DFT results

| Crystal | Case | Theory | Remark | Segregation energy from a substitutional site in bulk Au (negative if bound) (most stable site) [eV] |
|---|---|---|---|---|
| Bi at the Σ9 symmetric tilt grain boundary with [11̄0] tilt axis and (221) habit plane in fcc Au | area per solute atom of 0.77 nm² | RPBE | the same calculation in r2SCAN missed its lab check | -0.38 |